{"formula": "Cu(111)/Si-terminated 3C-SiC(111) coincidence interface containing Mo", "case": "most favorable segregation site, 1 solute per 0.72 nm², supercell with 13:9 surface cells, rotation angle 13.9°, in-plane strains in SiC of -1.4% and -1.4%", "xc": "r2SCAN meta-GGA", "remark": "an idealized interface, with no sites tried inside the SiC", "shortest Mo-C distance from the solute [Å]": 2.46, "shortest Mo-Cu distance from the solute [Å]": 2.56, "shortest Mo-Si distance from the solute [Å]": 2.57, "Bader charge of the Mo solute [e]": 0.52, "Hirshfeld magnetic moment of the Mo solute [μB]": 0.00, "Voronoi volume of the Mo solute [Å³]": 12.7}